Q: What does GGA-PBEsol give for Pb6S5Se [P-3m1]?
A: The shear modulus (Hill average) is 32.43 GPa, the Young's modulus (Hill average) is 82.13 GPa, the elastic constant C11 is 99.83 GPa, the elastic constant C12 is 30.18 GPa and the elastic constant C13 is 45.61 GPa.

Task: estimate the r²SCAN result for CoSi2 [P-3m1] (at 4 GPa).
Answer: calculated band gap 0.00 eV

Task: estimate the GGA-PBE result for orthorhombic K₃RbSeTe₄ [Imm2] (-0.5% biaxial strain in the (001) plane).
Answer: strain normal to the (001) plane 0.253 %

Task: estimate the GGA-PBE result for HfWC2 [Imma].
Answer: density of states within about 0.4 eV of the Fermi level 0.341 states/eV per atom

Task: estimate the GGA-PBEsol result for orthorhombic Nb₂O₅ [Pmm2].
Answer: hole mass (harmonic mean over directions) 1.900 m_e

Q: What does GGA-PBEsol give for orthorhombic MgCd₃S₂Se₂ [Amm2] (+2.4% biaxial strain in the (010) plane, other dimensions held)?
A: The mean electron mass is 0.11 m_e.

Q: What does GGA-PBEsol give for cubic CsF [F4̄3m]?
A: The bulk modulus is 17 GPa.
In experiments on CsF (Fm-3m), the bulk modulus is 25 GPa.

Q: What does rev-vdW-DF2 give for hexagonal WSeTe [P6̄m2] (remark: doubtful)?
A: The lattice constant c is 13.62 Å.